DFT results

We ran RPBE + transition-state theory with a kT/h prefactor on an O vacancy near the interface of SiO2 on Si(001) (model 3) (5.7 Å into the amorphous SiO2 from interface 1, total charge 0, reaction: Si-Si + a free H atom → Si• + H-Si, or a bridge of H) (remark: one path at one site in one model; not checked against measurements) and found that its log10 k_r (s⁻¹, ZPE-corrected, T = 125 °C) is -0.5 and its log10 k_r (s⁻¹, ZPE-corrected, T = 400 °C) is 5.2.
We ran HISS + transition-state theory with a kT/h prefactor on a C DB with three Si nearest neighbours near the interface of SiO2/4H-SiC, polar faces (0.8 Å into the 4H-SiC from interface 2, the C face, (000-1), of 4H-SiC against SiO2, total charge 0, reaction: C-H + HCl → C-Cl + H2) (remark: one path at one site in one model; the products have a lower arrangement; not checked against measurements) and found that its log10 k_r (s⁻¹, ZPE-corrected, T = 125 °C) is -7.4 and its log10 k_r (s⁻¹, ZPE-corrected, T = 400 °C) is 1.1.
We ran RPBE + transition-state theory with a kT/h prefactor on a Ge dangling bond (backed by two Ge and one O) near the interface of Al2O3 on Ge(001) (0.3 Å into the Ge from interface 2, the lower (001) face of Ge against Al2O3, total charge 0, reaction: Ge-H + HF → Ge-F + H2) (remark: one path at one site in one model; the products have a lower arrangement; not checked against measurements) and found that its log10 k_r (s⁻¹, ZPE-corrected, T = 125 °C) is 6.5 and its log10 k_r (s⁻¹, ZPE-corrected, T = 400 °C) is 9.3.
We ran r2SCAN + transition-state theory with a kT/h prefactor on an O vacancy near the interface of SiO2 on Si0.25Ge0.75(001) at its own lattice constant (0.1 Å into the Si0.25Ge0.75 from interface 1, total charge 0, reaction: Si-Si + H2 → Si-H + H-Si) (remark: one path at one site in one model; may include a change elsewhere in the stack; not checked against measurements) and found that its log10 k_r (s⁻¹, ZPE-corrected, T = 125 °C) is -11.3 and its log10 k_r (s⁻¹, ZPE-corrected, T = 400 °C) is -1.2.
We ran r2SCAN+rVV10 + transition-state theory with a kT/h prefactor on a Ge DB backed by three Ge atoms near the Ge(001)/HfO2 interface (0.7 Å into the Ge from interface 2, the lower (001) face of Ge against HfO2, total charge 0, reaction: Ge-H + H′2 → Ge-H′ + HH′) (remark: one path at one site in one model; an end point may not be fully relaxed; more than one step, with one saddle converged; not checked against measurements) and found that its log10 k_r (s⁻¹, ZPE-corrected, T = 125 °C) is -2.0 and its log10 k_r (s⁻¹, ZPE-corrected, T = 400 °C) is 4.3.
We ran HISS + transition-state theory with a kT/h prefactor on Si dangling bond back-bonded to two Si and one O near the interface of the HfO2/SiO2/Si(001) stack (0.6 Å into the Si from interface 1, the upper (001) face of Si against SiO2, total charge +1, reaction: Si-H → bare Si + H in a nearby bond) (remark: one path at one site in one model; the products have a lower arrangement; the same calculation in HSE06 missed its lab check) and found that its log10 k_r (s⁻¹, ZPE-corrected, T = 125 °C) is 5.2 and its log10 k_r (s⁻¹, ZPE-corrected, T = 400 °C) is 8.6.
We ran HSE06 + transition-state theory with a kT/h prefactor on a Ge dangling bond bonded to two Si atoms and one Ge atom near the interface between SiO2 and fully relaxed Si0.75Ge0.25(001) (0.9 Å into the Si0.75Ge0.25 from interface 1, total charge +1, reaction: Ge-H → bare Ge + H in a nearby bond) (remark: one path at one site in one model; the products have a lower arrangement; this method missed its lab check) and found that its log10 k_r (s⁻¹, ZPE-corrected, T = 125 °C) is 9.7 and its log10 k_r (s⁻¹, ZPE-corrected, T = 400 °C) is 11.2.
We ran LC-ωPBE + transition-state theory with a kT/h prefactor on a Ga dangling bond (backed by three As) near the interface of HfO2 on GaAs(110) (1.0 Å into the GaAs from interface 1, the upper (110) face of GaAs against HfO2, total charge 0, reaction: Ga• + H2O → Ga-OH + H) (remark: one path at one site in one model; the released atom ends up bonded, not free; may include a change elsewhere in the stack; not checked against measurements) and found that its log10 k_r (s⁻¹, ZPE-corrected, T = 125 °C) is 0.1 and its log10 k_r (s⁻¹, ZPE-corrected, T = 400 °C) is 5.5.
When a regular aluminum–oxygen bond near the interface of Al2SiO5 on GaN(0001) (1.1 Å into the amorphous Al2SiO5 from interface 2, the N face, (000-1), of GaN against Al2SiO5, total charge 0, reaction: Al-O + H2 → Al-H + H-O) is calculated with HISS + transition-state theory with a kT/h prefactor (remark: one path at one site in one model; the bonds that change differ from those named; the products have a lower arrangement; not checked against measurements), the log10 k_r (s⁻¹, ZPE-corrected, T = 125 °C) is 5.5 and the log10 k_r (s⁻¹, ZPE-corrected, T = 400 °C) is 8.7.
When an O vacancy near the interface of amorphous Y2O3 on amorphous SiO2 (0.7 Å into the amorphous Y2O3 from interface 1, total charge 0, reaction: the O vacancy + H2 → 2 H on its cations) is calculated with HISS + transition-state theory with a kT/h prefactor (remark: one path at one site in one model; the H2 is bound to the site; not checked against measurements), the log10 k_r (s⁻¹, ZPE-corrected, T = 125 °C) is -5.6 and the log10 k_r (s⁻¹, ZPE-corrected, T = 400 °C) is 2.2.